Computed values

| compound | symmetry | functional | result |
|---|---|---|---|
| Cu2SnSb | #187 | r²SCAN | average DOS within approximately ±0.2 eV of the Fermi level 0.367 states/eV per atom |
| SiNH6F | #160 | HSE06+BSE | binding energy E_bind of the lowest momentum-direct exciton 1.211 eV; first bright exciton energy E_X 5.673 eV; refractive index at 589 nm including excitonic effects 1.618 |
| phenanthrene (C14H10) | - | r2SCAN+D3(BJ) | maximum distance from H to its first-shell neighbors 1.085 Å |
| VTi2NbO8 | #35 | optB88-vdW | average DOS within approximately ±0.4 eV of the Fermi level 0.362 states/eV per atom; spin polarisation near the Fermi level 83.49 %; highest spin moment of any atom 1.536 μ_B |